hexagonal Sn<sub>3</sub>ZnZr<sub>5</sub> in No. 193, Ga-on-Sn substitution, substituted fraction x = 1/12
functional: r²SCAN
substitution energy: 0.38 eV

orthorhombic ordered Ga<sub>0.875</sub>Al<sub>0.125</sub>As in No. 42, Zn-on-Ga substitution (site 2 of 3), substituted fraction x = 1/14
functional: PBEsol+D3
remark: doubtful: it includes the strain energy of another functional's geometry
substitution energy: 0.55 eV

tetragonal InIr<sub>2</sub>U<sub>2</sub> in No. 127, (100) facet, 7.6 Å slab
functional: CHGNet 0.3.0 (machine-learned potential)
γ<sub>surf</sub>: 0.96 J/m2

orthorhombic CuCsS in No. 63, Cl-on-S substitution, substituted fraction x = 1/12
functional: GGA-PBEsol
remark: doubtful
calculated maximum gap around the Fermi energy: 1.383 eV

LaGaBi2 in P6/mmm, Te substituting for Bi (next to 4 Bi and 4 La), 1 in 24
functional: r²SCAN
density of states N(E) averaged over approximately E<sub>F</sub> ± 0.4 eV: 0.259 states/eV per atom

rhombohedral CuRhIrBa in No. 160, (11-20) facet, 6.5 Å slab
functional: PET-OMat-S (machine-learned potential)
γ<sub>surf</sub>: 1.22 J/m2

BaLa2Zn3 in P4/mmm
functional: WC
density of states N(E) averaged over approximately E<sub>F</sub> ± 0.4 eV: 0.870 states/eV per atom

orthorhombic Sn<sub>7</sub>CdO<sub>8</sub> in No. 25, neutral vacant O site (site 2 of 5), supercell of 32 atoms
functional: vdW-DF-C09
remark: doubtful: the average over energy may be far from the value at the Fermi level itself, and can even change the other way
density of states N(E) averaged over approximately E<sub>F</sub> ± 0.4 eV: 0.093 states/eV per atom

rhombohedral PbBrI in No. 166, neutral interstitial Br, 24-atom simulation cell, with respect to the elemental phases
functional: HSE06+D3(BJ)
remark: doubtful: it includes the strain energy of another functional's geometry
defect formation energy: 0.80 eV

rhombohedral Zn<sub>5</sub>CdMg<sub>2</sub>O<sub>8</sub> in No. 160, neutral vacant O site (site 8 of 8), 48-atom simulation cell, with respect to the elemental phases
functional: r²SCAN
defect formation energy: 2.07 eV

monoclinic Ti<sub>5</sub>Se<sub>8</sub> in No. 12, neutral vacant Se site (site 1 of 3), supercell of 26 atoms
functional: GGA-PBEsol
density of states N(E) averaged over approximately E<sub>F</sub> ± 0.4 eV: 0.756 states/eV per atom

trigonal VNaCs<sub>2</sub>I<sub>6</sub> in No. 164
functional: MS-PBEl
remark: doubtful: the run may have ended in a false, metastable or unconverged electronic or spin state
density of states N(E) averaged over approximately E<sub>F</sub> ± 0.4 eV: 0.345 states/eV per atom
spin polarisation of the electronic states near the Fermi level: 90.35 %
maximum site-projected spin moment: 2.035 Bohr magnetons